Task: estimate the r²SCAN+rVV10 result for an F atom (bonded to Cl; accepting an H bond from O; one of 3 alike) of intact adsorbed ClF3 on Si0.5Ge0.5(100), with OH on each dimer's Si and H on its Ge, on alternate sides of the row (coverage 0.82 per nm²) (remark: one random arrangement of the alloy; at best metastable, as a reacted form is lower).
Answer: internuclear distance of the fluorine-chlorine bond 1.81 Å, acceptor···H separation in the H bond accepted from O–H 1.77 Å and Δz above the uppermost heavy atom of the adsorbate-free surface 1.4 Å

Task: estimate the r²SCAN+rVV10 result for an F atom (bonded to Cl) of intact adsorbed ClF3 on bare monoclinic HfO2(-111) (coverage 0.76 per nm²) (remark: at best metastable, as a reacted form is lower).
Answer: internuclear distance of the fluorine-chlorine bond 1.73 Å and Δz above the uppermost heavy atom of the adsorbate-free surface 3.1 Å